Calculated properties

Compound & Symmetry & Case & Functional & Remark & Result \\
\hline
tetragonal Ag1 Co2 Ni1 & I4/mmm & Pb substitutional on Ag (PbAg), 1 out of 9 & PBEsol & - & D(E) averaged from about 0.4 eV below to about 0.4 eV above EF 1.270 states/eV per atom; spin polarisation in the vicinity of the Fermi level -72.17 %; largest on-site spin moment 1.756 μ_B \\
tetragonal Al4 Ir2 Ni1 Ru1 & P4mm & - & HSE06 & - & D(E) averaged from about 0.4 eV below to about 0.4 eV above EF 0.156 states/eV per atom \\
monoclinic Al5 As1 Ga3 N7 & Cm & - & revTPSS & - & D(E) averaged from about 0.4 eV below to about 0.4 eV above EF 0.032 states/eV per atom \\
hexagonal Cu1 La1 Mg4 & P-62m & neutral missing La atom (VLa), supercell of 54 atoms & HSEsol & - & D(E) averaged from about 0.4 eV below to about 0.4 eV above EF 0.525 states/eV per atom \\
orthorhombic Cr3 V13 & Amm2 & - & TM & - & D(E) averaged from about 0.4 eV below to about 0.4 eV above EF 1.399 states/eV per atom \\
tetragonal Mn1 Pt9 Sc2 & P4/mmm & - & r2SCAN & - & D(E) averaged from about 0.4 eV below to about 0.4 eV above EF 0.680 states/eV per atom; spin polarisation in the vicinity of the Fermi level 9.02 %; largest on-site spin moment 4.212 μ_B \\
Mg8Ag2In & Imm2 & - & HSE06 & - & D(E) averaged from about 0.4 eV below to about 0.4 eV above EF 0.281 states/eV per atom \\
tetragonal Cu1 Ru2 Sc8 Zn1 & I4/mmm & - & r2SCAN-L & - & D(E) averaged from about 0.4 eV below to about 0.4 eV above EF 0.988 states/eV per atom \\
tetragonal Pd9 Sb2 Zr1 & P4/mmm & neutral Zr-on-Sb antisite defect (ZrSb), supercell of 24 atoms & HSE06 & - & D(E) averaged from about 0.4 eV below to about 0.4 eV above EF 0.299 states/eV per atom \\
LaIn2Sn & P4/mmm & Cd substituting for In, 1 in 16 & v2-sregTM & - & D(E) averaged from about 0.4 eV below to about 0.4 eV above EF 0.508 states/eV per atom \\
tetragonal Sb2 U1 & P4/nmm & neutral U interstitial (U_i), supercell of 24 atoms & PBEsol & - & D(E) averaged from about 0.4 eV below to about 0.4 eV above EF 2.016 states/eV per atom; spin polarisation in the vicinity of the Fermi level 39.45 %; net spin magnetization integrated over the cell 6.912 μ_B; largest on-site spin moment 1.802 μ_B \\
corundum-type Ti2O3 & R-3c & Mn substitutional on Ti (MnTi), 1 out of 16 & HSE12s & doubtful: the cells may be in different spin or electronic states, so their differences needn't come from the stated change & D(E) averaged from about 0.4 eV below to about 0.4 eV above EF 0.000 states/eV per atom \\